PW91 predicts that an atomically thin sheet of Br₆NiSn (R3) (2-layer) has an E_vac − E_VBM of 6.47 eV.

DFT-PBE gives the (101̄0) face of AlInO₃ (P6₃/mmc) (11.4 Å slab) an E_vac − E_VBM of 5.56 eV.

rVV10 gives an atomically thin sheet of BiITe (P6₃mc) (4-layer) (remark: doubtful) an E_vac − E_VBM of 4.47 eV.

HSE06@PBE predicts that the (001) face of monoclinic AlNbO₄ (18.5 Å slab) has an E_vac − E_VBM of 8.14 eV.

PBE+D3 gives the (100) face of As₂Ba₂Cd (Cmc2₁) (9.1 Å slab) an E_vac − E_VBM of 3.41 eV.

DFT-HSE06 predicts that a slab model of the (110) surface of S₄SnTi (~8 Å thick, indexed on the ordered crystal's axes) has an E_vac − E_VBM of 6.59 eV.

DFT-r2SCAN gives a sheet of Ga2TeSe (R3m) (1 layer) (remark: doubtful) an E_vac − E_VBM of 5.33 eV.

DFT-PBE predicts that the (112̄0) face of Al₂As₃In (P3m1) (6.2 Å slab) has an E_vac − E_VBM of 5.26 eV.

Measurements on MoO3 (Pnma) find an ionisation energy of 9.5 eV. HSE06@PBE gives an atomically thin sheet of MoO₃-II (P2₁/m) (2-layer) an E_vac − E_VBM of 9.58 eV.

HSEsol predicts that the (100) face of byströmite (MgO₆Sb₂) (9.4 Å slab) has an E_vac − E_VBM of 9.49 eV.

rev-vdW-DF2 predicts that the (001) surface of Si (Ia-3) (6.7 Å film, hydrogen-capped) has an E_vac − E_VBM of 4.49 eV.

DFT-r2SCAN predicts that the (112̄0) face of ordered Ga₀.₄Al₀.₆As (Cm) (6.0 Å slab) has an E_vac − E_VBM of 5.50 eV.